Computed values

Within r²SCAN, La4Ag3 in I4/mmm is found to have a reflectance (450 nm) of 53 %, a reflectance (550 nm) of 59 %, a reflectance (633 nm) of 61 % and a reflectance (650 nm) of 60 %.